LaSn2 (Fd-3m) (in the LaIn2 lattice) was studied in DFT-PBEsol, where its bulk resistivity at room temperature equals 64 μΩ cm.